Computed values

Compound	Symmetry	Case	Functional	Remark	Oxygen-17 hyperfine interaction tensor eigenvalue closest to zero [MHz]	Oxygen-17 hyperfine interaction tensor eigenvalue with the middle absolute value [MHz]	¹⁷O principal hyperfine coupling constant (largest in magnitude) [MHz]	Core contribution to the ¹⁷O Fermi contact term [MHz]
α-Al2O3	R-3c	F on O's site next to F on O's site, charge -1, spin 1/2, about C1 symmetry, nucleus: O with 4 Al at 1.80 to 2.06 Å, 2.97 Å from the atom with the most spin	HSE06	this charge is never the stable one	-77.7	-78.0	-102	5.03
HfZrO4	Pc	Y_Hf center, polar orthorhombic phase, Hf and Zr in alternate (001) planes, charge +1, spin 1, about C1 symmetry, nucleus: O with 2 Hf at 2.14 to 2.20 Å, 1 Zr at 2.32 Å and 1 O at 2.36 Å, with the most spin	HSE06	a lower, rearranged state exists; the defect's images may have set the spin's place	21.0	23.6	-127	43.4
monoclinic HfO2	P2_1/c	Bi_Hf center, charge 0, spin 1/2, about C1 symmetry, nucleus: O with 2 Hf at 2.06 to 2.07 Å and 1 Bi at 2.19 Å, 2.19 Å from the atom with the most spin	HSE06	this charge is never the stable one	-2.59	-2.77	-43.2	11.2
α-quartz GeO2	-	Y_Ge–H_i, charge +1, spin 1/2, about C1 symmetry, nucleus: O with 1 Ge at 1.70 Å and 1 Y at 2.06 Å, 3.0 Å from the atom with the most spin	HSE06	a lower, rearranged state exists	-1.51	-1.57	-11.3	2.49
m-ZrO2	-	Ga_Zr center, charge 0, spin 1/2, about C1 symmetry, nucleus: O with 1 Ga at 2.16 Å and 2 Zr at 2.28 to 2.29 Å, with the most spin	HSE06	a lower, rearranged state exists	80.2	82.3	-307	111
hexagonal La2O3	P-3m1	Al_La–Sr_La, charge 0, spin 1/2, about C1 symmetry, nucleus: O with 1 Al at 1.79 Å and 3 La at 2.49 to 3.24 Å, 2.74 Å from the atom with the most spin	HSE06	a lower, rearranged state exists	0.73	1.29	-55.3	16.1
zircon-type HfSiO4	-	Cu_Hf center, charge 0, spin 3/2, about Cs symmetry, nucleus: O with 1 Si at 1.63 Å, 1 Cu at 1.98 Å and 1 Hf at 2.27 Å, 1.98 Å from the atom with the most spin	HSE06	a lower, rearranged state exists; the ground state is unsure	-17.4	-17.6	-38.1	5.39
wurtzite ZnO	P6_3mc	Li_Zn–Li_Zn, charge -1, spin 1/2, about C1 symmetry, nucleus: O with 2 Zn at 1.98 to 1.99 Å and 1 Li at 2.04 Å, with the most spin	HSE06	-	79.2	81.1	-300	109
cubic Y2O3	Ia-3	Ge_Y–Hf_Y, charge -1, spin 1/2, on the Y site with 6 O at a mean 2.28 Å and the Y site with 6 O at a mean 2.28 Å, about C1 symmetry, nucleus: O with 1 Hf at 2.05 Å and 2 Y at 2.26 to 2.27 Å, 3.18 Å from the atom with the most spin	HSE06	-	-9.07	-9.17	-16.8	1.91
anatase TiO2	I41/amd	Al on Ti's site next to F on O's site, charge +1, spin 1/2, about C1 symmetry, nucleus: O with 1 Al at 1.84 Å and 2 Ti at 1.90 to 1.98 Å, 2.65 Å from the atom with the most spin	HSE06	a lower, rearranged state exists	-2.44	-2.60	-22.2	5.34
B1 MgO	-	N_O–H_i, charge -1, spin 1/2, about Cs symmetry, nucleus: O with 1 H at 1.92 Å and 6 Mg at 2.04 to 2.25 Å, 1.92 Å from the atom with the most spin	HSE06	this charge is never the stable one	-69.7	-69.7	-127	15.0
sinoite (Si2N2O)	-	vanadium substitutional on Si, charge 0, spin 1/2, about C1 symmetry, nucleus: O with 1 Si at 1.62 Å and 1 V at 1.75 Å, 1.75 Å from the atom with the most spin	HSE06	-	-1.18	6.77	11.4	-0.59
α-quartz SiO2	P3_221	Zr_Si–Cu_i, charge 0, spin 1/2, about C1 symmetry, nucleus: O with 2 Si at 1.63 to 1.64 Å and 1 Cu at 2.19 Å, 2.19 Å from the atom with the most spin	HSE06	this charge is never the stable one	-22.9	-23.1	-28.9	0.95
monoclinic InGaZnO4	P2/m	Os_Ga center, Ga and Zn ordered in rows, charge 0, spin 3/2, about Cs symmetry, nucleus: O with 1 Ga at 1.84 Å, 1 Os at 1.96 Å and 1 Zn at 2.03 Å, 1.96 Å from the atom with the most spin, mean of 2 alike	HSE06	-	-6.17	-14.5	-18.4	5.87
cubic BN	F-43m	O_N–V_B, charge +1, spin 3/2, about C3v symmetry, nucleus: O with 3 B at 1.55 Å, part of the defect, 2.81 Å from the atom with the most spin	HSE06	a state with opposed spins is lower; not HSE06's ground state	-5.99	-5.99	-15.4	2.68